Computed values

In2TiCl6 (space group Fm-3m, No. 225)
functional: HSEsol
calculated band gap: 2.21 eV